Computed values

[Cd(C₂H₅O₇P₂)(H₂O)₄]− in water, octahedral, singlet, ligand bound by 2 phosphoryl O, protonated at alcohol O and phosphoryl O; ligand, in any protonation state: 1-hydroxyethane-1,1-diphosphonate / B3LYP-D4/C-PCM with 12 explicit outer waters / mean bond length from Cd to the ligand's phosphoryl O 2.300 Å / mean bond length from Cd to water 2.360 Å / number of hydrogen bonds donated to the outer waters 6 / number of hydrogen bonds accepted from the outer waters 10